Simulation summary

Calculations on In2Al2Sb3As (R3m, No. 160) with HSE yield a calculated minimum vertical band gap of 0.413 eV and a mh* (harmonic average over directions) of 0.135 m₀.

With rSCAN, we obtain for Al4NPAs2 (Pm, No. 6) (remark: doubtful: it includes the strain energy of another functional's geometry) a ΔEf of -0.71 eV atom⁻¹.

Calculations on Mn3N (P6322, No. 182) with PBEsol+DMFT (remark: not the ground state) yield a largest paramagnetic-state d-shell local moment at long times of 1.177 μ_B, a maximum instantaneous local moment of a d shell of 2.326 μ_B and a ratio of the quasiparticle effective mass to the band mass of 2.690.

Calculations on Ga2CS (I-42d, No. 122) with r²SCAN yield an electron effective mass m* of 0.35 m₀.